Calculated properties

TaNaSO2 [P4/mmm] (-2% equibiaxial strain in (110)) was studied in r²SCAN, where its electron band mass equals 0.30 m0.

Within GGA-PBEsol, potassium tantalate (KTaO3) [Pnma] is found to have an electron band mass of 0.90 m0. Experiment gives KTaO3 (phase not stated) an electron mass of 0.8 m_e (n-type, slightly oxygen-deficient, from transport, transport measurements).